Calculated properties

Formula & Space group & Theory & Density [g cm⁻³] & ΔE vs. competing phases [meV atom⁻¹] & E_coh [eV per atom] \\
\hline
cubic CaN2 & Pa-3, #205 & r²SCAN & 2.62 & 103 & 4.43 \\
Cs2ZnTiSe4 & I-4 & r2SCAN+rVV10 & 4.38 & 98 & 3.64 \\